First-principles data

## Al, (111) film, about 9 Å thick, with In for the outermost Al
PBEsol+SOC results
vacuum work function: 3.84 eV

## PtNiSi (space group P3m1), (11-20) surface, 5.8 Å film
GGA-PBE results
vacuum work function: 4.90 eV

## Fe2O3 (space group R-3c, #167), (10-11) face, 7.8 Å thick
GGA-PBEsol results
vacuum work function: 5.23 eV
measured: Fe2O3 (γ, spinel type, Fd-3m): work function 3.9 eV

## WMo6 (space group C2/m), (110) surface, 8.7 Å film
revPBE results
vacuum work function: 4.17 eV

## IrCoGeSi (space group P21, #4), (001) face, 4.8 Å thick
r²SCAN results
vacuum work function: 4.72 eV

## TiMoN2 (space group P-6m2, #187), (11-20) face, 4.3 Å thick
GGA-PBE results
vacuum work function: 3.86 eV

## ordered NiGe0.5Si0.5 (space group Pmn21, #31), (100) face, 6.8 Å thick
RPBE results
vacuum work function: 4.47 eV

## TaTi2Se6 (space group C2/m, #12), isolated sheet, 2L
rVV10 results
vacuum work function: 5.18 eV